Calculated properties

DFT (r2SCAN) predicts that ZnGa2O4 (zinc gallate) (space group Imma, #74) has a percent change in lattice parameter a per 1% change in volume of 0.36, a percent change in lattice parameter b per 1% change in volume of 0.33 and a Δc/c (%) per 1% ΔV/V of 0.31. r2SCAN+U predicts that farringtonite-type Co3(PO4)2 (space group P21/c) has a percent change in lattice parameter a per 1% change in volume of 0.06, a percent change in lattice parameter b per 1% change in volume of 0.33 and a Δc/c (%) per 1% ΔV/V of 0.34. DFT (r2SCAN) gives Zr2Ag (space group I4/mmm) a percent change in lattice parameter a per 1% change in volume of 0.36 and a Δc/c (%) per 1% ΔV/V of 0.29. DFT (r2SCAN) predicts that D019 ZrNi3 has a percent change in lattice parameter a per 1% change in volume of 0.36 and a Δc/c (%) per 1% ΔV/V of 0.29. r2SCAN+rVV10 gives Sr3P4 (space group Fdd2, #43) a percent change in lattice parameter a per 1% change in volume of 0.35, a percent change in lattice parameter b per 1% change in volume of 0.34 and a Δc/c (%) per 1% ΔV/V of 0.31. r2SCAN+rVV10 gives NiTe (nickel(II) telluride) (space group R-3m, #166) a percent change in lattice parameter a per 1% change in volume of 0.23 and a Δc/c (%) per 1% ΔV/V of 0.53. DFT (r2SCAN) predicts that Hf4TiC5 (space group I4/m, #87) has a percent change in lattice parameter a per 1% change in volume of 0.33 and a Δc/c (%) per 1% ΔV/V of 0.34. DFT (r2SCAN) gives Ba3Sc2F12 (space group P4/mbm, #127) a percent change in lattice parameter a per 1% change in volume of 0.35 and a Δc/c (%) per 1% ΔV/V of 0.30.